Calculated properties

Si substituting for Co at the coincidence interface of Si-terminated CoSi2(111) with Ru(0001), one antisite atom per 0.86 nm², matched at 7:13 surface cells, rotated by 5.2°, Ru strained by 2% and 2% by r2SCAN meta-GGA (remark: not checked against measurements; an idealized interface, with no sites tried inside the Ru; the conductor would break within itself first) → surface segregation energy of an antisite defect in bulk CoSi₂ to the CoSi₂ fracture surface, negative if bound -1.46 eV
P substituting for Co at the coincidence interface of Si-terminated CoSi2(111) with N-terminated WC-type TaN(0001), one solute atom per 0.86 nm², matched at 7:12 surface cells, rotated by 10.9°, TaN strained by -2.2% and -2.2% by r2SCAN meta-GGA (remark: not checked against measurements; an idealized interface, with no sites tried inside the TaN; a lower structure may exist; the clean interface may be only metastable; the conductor would break within itself first; the fracture surfaces are metastable) → free-surface segregation energy from a substitutional site in bulk CoSi₂ (negative if bound), solute on the CoSi₂ fracture surface -1.52 eV